Calculated properties

We ran r²SCAN on orthorhombic barium silver gallium germanide BaAgGa2Ge (space group Imm2) and found that its absorption of a small sphere in water (400 to 700 nm) is 13 μm²/μm³ and its absorption of a small sphere in water (700 to 1350 nm) is 6.2 μm²/μm³.
We ran r²SCAN on NiCu3 (space group P4/mmm) and found that its absorption of a small sphere in water (400 to 700 nm) is 20 μm²/μm³ and its absorption of a small sphere in water (700 to 1350 nm) is 4.0 μm²/μm³.
We ran r²SCAN on orthorhombic lanthanum tantalum nitride LaTa4N6 (space group Cmcm) and found that its absorption of a small sphere in water (400 to 700 nm) is 20 μm²/μm³ and its absorption of a small sphere in water (700 to 1350 nm) is 3.3 μm²/μm³.
We ran r²SCAN on hexagonal barium rhodium boride BaRh4B (space group P6/mmm) and found that its absorption of a small sphere in water (400 to 700 nm) is 15 μm²/μm³ and its absorption of a small sphere in water (700 to 1350 nm) is 4.5 μm²/μm³.
We ran r²SCAN on rhombohedral lanthanum palladium aluminum silicide La2PdAl6Si4 (space group R-3m) and found that its absorption of a small sphere in water (400 to 700 nm) is 12 μm²/μm³ and its absorption of a small sphere in water (700 to 1350 nm) is 5.8 μm²/μm³.
When tetragonal AgAu4Zn2 intermetallic (space group I4/mmm) is calculated with r²SCAN, the absorption of a small sphere in water (400 to 700 nm) is 22 μm²/μm³ and the absorption of a small sphere in water (700 to 1350 nm) is 2.3 μm²/μm³.
We ran r²SCAN on rhombohedral SrSc2MgAu4 intermetallic (space group R-3m) and found that its absorption of a small sphere in water (400 to 700 nm) is 32 μm²/μm³ and its absorption of a small sphere in water (700 to 1350 nm) is 3.9 μm²/μm³.
When monoclinic PdAu3Al2 intermetallic (space group C2/m) is calculated with r²SCAN, the absorption of a small sphere in water (400 to 700 nm) is 21 μm²/μm³ and the absorption of a small sphere in water (700 to 1350 nm) is 3.4 μm²/μm³.
When cubic Pd2CuBi intermetallic (space group Fm-3m) is calculated with r²SCAN, the absorption of a small sphere in water (400 to 700 nm) is 15 μm²/μm³ and the absorption of a small sphere in water (700 to 1350 nm) is 8.3 μm²/μm³.
When cubic strontium iron tin oxide Sr2FeSnO6 (space group Fm-3m) is calculated with r2SCAN+U, the absorption of a small sphere in water (400 to 700 nm) is 8.3 μm²/μm³ and the absorption of a small sphere in water (700 to 1350 nm) is 21 μm²/μm³.
When hexagonal Ti2N2S (space group P6_3/mmc) is calculated with r²SCAN, the absorption of a small sphere in water (400 to 700 nm) is 6.4 μm²/μm³ and the absorption of a small sphere in water (700 to 1350 nm) is 0.75 μm²/μm³.
We ran r²SCAN on hexagonal MoPd3Pt3 intermetallic (space group P6_3/m) and found that its absorption of a small sphere in water (400 to 700 nm) is 9.9 μm²/μm³ and its absorption of a small sphere in water (700 to 1350 nm) is 2.6 μm²/μm³.
We ran r²SCAN on rhombohedral LaNiRu2Ga4 intermetallic (space group R-3m) and found that its absorption of a small sphere in water (400 to 700 nm) is 18 μm²/μm³ and its absorption of a small sphere in water (700 to 1350 nm) is 6.0 μm²/μm³.
When Sc2Co3Pd (space group P63/mmc) is calculated with r²SCAN, the absorption of a small sphere in water (400 to 700 nm) is 14 μm²/μm³ and the absorption of a small sphere in water (700 to 1350 nm) is 4.6 μm²/μm³.
When hexagonal iridium tantalum sulfide Ir2Ta9S6 (space group P-62m) is calculated with r²SCAN, the absorption of a small sphere in water (400 to 700 nm) is 12 μm²/μm³ and the absorption of a small sphere in water (700 to 1350 nm) is 4.5 μm²/μm³.
We ran r²SCAN on orthorhombic BaSrAl4 intermetallic (space group Imm2) and found that its absorption of a small sphere in water (400 to 700 nm) is 10 μm²/μm³ and its absorption of a small sphere in water (700 to 1350 nm) is 3.2 μm²/μm³.
When tetragonal scandium hafnium phosphide ScHfP2 (space group I4_1/amd) is calculated with r²SCAN, the absorption of a small sphere in water (400 to 700 nm) is 14 μm²/μm³ and the absorption of a small sphere in water (700 to 1350 nm) is 14 μm²/μm³.
We ran r²SCAN on BaPt2Zn9 (space group I41/amd) and found that its absorption of a small sphere in water (400 to 700 nm) is 17 μm²/μm³ and its absorption of a small sphere in water (700 to 1350 nm) is 4.0 μm²/μm³.
We ran r2SCAN+rVV10 on monoclinic strontium rhodium antimonide SrRhSb (space group P2_1/c) and found that its absorption of a small sphere in water (400 to 700 nm) is 21 μm²/μm³ and its absorption of a small sphere in water (700 to 1350 nm) is 6.0 μm²/μm³.
We ran r²SCAN on ZrNiAs (space group Pnma) and found that its absorption of a small sphere in water (400 to 700 nm) is 13 μm²/μm³ and its absorption of a small sphere in water (700 to 1350 nm) is 5.0 μm²/μm³.
When monoclinic Th4GeTe4 (space group C2/m) is calculated with r2SCAN+rVV10, the absorption of a small sphere in water (400 to 700 nm) is 9.4 μm²/μm³ and the absorption of a small sphere in water (700 to 1350 nm) is 14 μm²/μm³.
We ran r2SCAN+rVV10 on monoclinic lanthanum platinum sulfide La6PtS5 (space group C2/m) and found that its absorption of a small sphere in water (400 to 700 nm) is 27 μm²/μm³ and its absorption of a small sphere in water (700 to 1350 nm) is 9.3 μm²/μm³.
We ran r²SCAN on monoclinic ScAu4In intermetallic (space group C2/m) and found that its absorption of a small sphere in water (400 to 700 nm) is 15 μm²/μm³ and its absorption of a small sphere in water (700 to 1350 nm) is 4.8 μm²/μm³.
We ran r²SCAN on monoclinic Y4PTeS2 (space group P2/m) and found that its absorption of a small sphere in water (400 to 700 nm) is 25 μm²/μm³ and its absorption of a small sphere in water (700 to 1350 nm) is 12 μm²/μm³.